When an SnS-type monolayer of Sn₂STe (Sn and S above, Sn and Te below) (lowest form kept from a search in a 2×2 cell, on the polar form's lattice, space group Cmm2) is calculated with r2SCAN+rVV10 (remark: not checked against measurements; the gap closes away from the polar form, so it's sensitive to the k-mesh; only roughly relaxed, and may have returned to the polar or another known form), the energy referenced to the polar state is 13.00 meV per 4-atom cell.
We ran r2SCAN+rVV10 on an SnS-type monolayer of Sn₂SSe (Sn and S above, Sn and Se below) (off-centring reoriented along the zigzag axis, fixed polar-form cell) (remark: not checked against measurements) and found that its energy referenced to the polar state is 117.92 meV per 4-atom cell.
When single-layer SnS-type SnGeSe₂ with upper Ge/Se and lower Sn/Se atoms (paraelectric phase, on the ferroelectric lattice) is calculated with HSE06 on r2SCAN+rVV10 geometries (remark: not checked against measurements), the energy referenced to the polar state is 312.97 meV per 4-atom cell.
When single-layer SnS-type SnGeTe₂ with upper Ge/Te and lower Sn/Te atoms (second-lowest form kept from a search in a 2×2 cell, on the polar form's lattice, space group Cmm2) is calculated with r2SCAN+rVV10 (remark: not checked against measurements; only roughly relaxed, and may have returned to the polar or another known form), the energy referenced to the polar state is 49.00 meV per 4-atom cell, the size of the electrostatic potential jump across it is 0.33 V and the out-of-plane distance Δz between the two surface atomic planes is 3.00 Å.
When a SnS-type PbSnSSe monolayer with Sn and Se on top and Pb and S on the bottom (paraelectric phase, on the ferroelectric lattice) is calculated with r2SCAN meta-GGA (remark: not checked against measurements), the energy referenced to the polar state is 21.32 meV per 4-atom cell.